r2SCAN meta-GGA run on Y2Ni2Sn (P4/mbm, No. 127) finished: ⟨V_Bader⟩(Y) = 15.4 Å³, ⟨V_Bader⟩(Ni) = 19.6 Å³, ⟨V_Bader⟩(Sn) = 29.0 Å³
r2SCAN meta-GGA run on In8Ga3Sn4 (P-4m2) finished: ⟨V_Bader⟩(In) = 25.8 Å³, ⟨V_Bader⟩(Ga) = 20.6 Å³, ⟨V_Bader⟩(Sn) = 28.6 Å³